DFT results

PBEsol predicts that a (001) surface slab of ZrSiO4 (~13 Å thick, outermost O replaced by S) has a mean nearest-neighbour distance of 1.798 Å, a z_max − z_min of the atomic positions of 13.61 Å and a first-neighbor distance from a substitutional site to the film's host atoms of 2.109 Å. PBEsol predicts that the (100) surface of Co2HfSi2 (I4/mmm) (7.4 Å film) has a mean nearest-neighbour distance of 2.322 Å, a film thickness measured between the outermost atomic centers of 5.883 Å and a shortest interatomic distance of 2.184 Å. PBE predicts that the (10-10) surface of YAuSn (P63mc) (12.2 Å film) has a mean nearest-neighbour distance of 2.878 Å, a film thickness measured between the outermost atomic centers of 11.19 Å and a shortest interatomic distance of 2.810 Å. PBE gives a (010)-oriented NiZrSi2 surface (Pmn2_1, No. 31) (5.7 Å thick layer) a mean nearest-neighbour distance of 2.428 Å, a film thickness measured between the outermost atomic centers of 3.839 Å and a shortest interatomic distance of 2.327 Å. rev-vdW-DF2 gives a 2D sheet of FeMnSe2 (P-4m2, No. 115) (N = 4 layers) a mean nearest-neighbour distance of 2.363 Å, a z_max − z_min of the atomic positions of 20.34 Å and an average interlayer distance d of 5.743 Å. PBEsol gives the (11-20) surface of CdZn4S5 (R3m) (7.7 Å film) a mean nearest-neighbour distance of 2.289 Å, a film thickness measured between the outermost atomic centers of 6.593 Å and a shortest interatomic distance of 2.240 Å. PBEsol gives a (0001)-oriented α-quartz SiO2 surface (10.9 Å thick layer) a mean nearest-neighbour distance of 1.607 Å, a film thickness measured between the outermost atomic centers of 10.02 Å and a shortest interatomic distance of 1.529 Å. LDA gives a (11-20)-oriented ordered Sc0.5Al0.5N surface (R3m, No. 160) (6.5 Å thick layer) a mean nearest-neighbour distance of 1.880 Å, a film thickness measured between the outermost atomic centers of 5.085 Å and a shortest interatomic distance of 1.806 Å. PBE+D3(BJ) gives a sheet of InTe (P63/mmc) (2 layers) a mean nearest-neighbour distance of 2.825 Å, a z_max − z_min of the atomic positions of 14.40 Å and an average interlayer distance d of 8.794 Å. r2SCAN gives a (010)-oriented In3P2As surface (Imm2, No. 44) (18.9 Å thick layer) a mean nearest-neighbour distance of 2.559 Å, a film thickness measured between the outermost atomic centers of 17.35 Å and a shortest interatomic distance of 2.523 Å. PBEsol predicts that a (11-20)-oriented InAg surface (P-6m2, No. 187) (6.4 Å thick layer) has a mean nearest-neighbour distance of 2.776 Å, a film thickness measured between the outermost atomic centers of 4.629 Å and a shortest interatomic distance of 2.752 Å. PBE+D3(BJ) predicts that a 2D sheet of 1T-TiSe2 (P-3m1, No. 164) (N = 5 layers) has a mean nearest-neighbour distance of 2.542 Å, a z_max − z_min of the atomic positions of 26.75 Å and an average interlayer distance d of 5.903 Å. PBE predicts that a (001)-oriented WGe2 surface (I4/mmm, No. 139) (4.1 Å thick layer) has a mean nearest-neighbour distance of 2.676 Å, a film thickness measured between the outermost atomic centers of 2.658 Å and a shortest interatomic distance of 2.658 Å. PBE+D3(BJ) predicts that a sheet of NbW2S5Se (Cm) (2 layers) has a mean nearest-neighbour distance of 2.425 Å, a z_max − z_min of the atomic positions of 9.301 Å and an average interlayer distance d of 5.991 Å. PBEsol gives a (110)-oriented CuAgTi2 surface (P4mm, No. 99) (4.5 Å thick layer) a mean nearest-neighbour distance of 2.534 Å, a film thickness measured between the outermost atomic centers of 2.489 Å and a shortest interatomic distance of 2.447 Å. r2SCAN predicts that a (11-20)-oriented Ge4Si3C surface (R3m, No. 160) (3.7 Å thick layer) has a mean nearest-neighbour distance of 2.157 Å, a film thickness measured between the outermost atomic centers of 2.744 Å and a shortest interatomic distance of 1.817 Å.